Computed values

1. CoGeTeO6 in P312: DFT (r2SCAN) mass per unit volume 6.12 g/cm³, E<sub>hull</sub> (compound itself excluded from the hull) 48 meV atom⁻¹, atomization energy per atom 4.43 eV/atom
2. MgZrNi<sub>3</sub>ZnSb<sub>3</sub> in #8: r²SCAN+rVV10 bulk modulus B<sub>0</sub> 114 GPa
3. LuTiO<sub>3</sub> in #148: DFT (r2SCAN) (remark: the magnetic order is undecided) maximum magnetic moment on an individual atom 0.66 μB, saturation magnetization 0.19 T, E(lowest non-FM order) − E(FM) 0.0 meV per magnetic atom
4. Re2Se3S in P-1, (100) surface: DFT (r2SCAN) IP 5.38 eV
5. (01-11) Y<sub>2</sub>BiO<sub>2</sub> surface in #164: DFT (r2SCAN) surface energy σ 0.62 J m⁻²
6. CS<sub>2</sub> (carbon disulfide) in #64: r²SCAN+rVV10 volume per atom 25.2 Å^3/atom
7. YHf2WRe5 in Cmcm: DFT (r2SCAN) enthalpy of formation -0.32 eV/atom
8. V<sub>5</sub>As<sub>2</sub>Se<sub>2</sub> in #12: DFT (r2SCAN) net magnetic moment μ 0.00 μ_B/atom
9. (10-12) UTaC<sub>2</sub> surface in #194: DFT (r2SCAN) work function 3.54 eV
10. TlBaI<sub>3</sub> in #62: hybrid DFT (HSE06) calculated bandgap energy 3.48 eV
11. Ni2Ge in P4/nmm: DFT (r2SCAN) net magnetic moment μ 0.00 μ_B/atom
12. Ag<sub>15</sub>Co<sub>15</sub>In<sub>2</sub>Sb<sub>2</sub>O<sub>38</sub> in #143: r²SCAN+U+rVV10 interlayer sliding barrier 2.13 meV Å⁻²
13. Li<sub>3</sub>DyAs<sub>2</sub> in #164: DFT (r2SCAN) enthalpy of formation -1.16 eV/atom
14. Si<sub>3</sub>P<sub>4</sub> in #121, carriers: electrons: PBEsol, with the gap widened to HSE06's high-frequency dielectric constant with the band gap corrected to the HSE06 value 11.0, ε<sub>static</sub> (E<sub>g</sub> widened to the HSE06 value) 12.6
15. Mn<sub>2</sub>W<sub>3</sub>N<sub>5</sub> in #187: DFT (r2SCAN) volume per atom 10.2 Å^3/atom
16. (211) PdPt<sub>3</sub>Hg<sub>4</sub> surface in #123: DFT-PBEsol work function 4.81 eV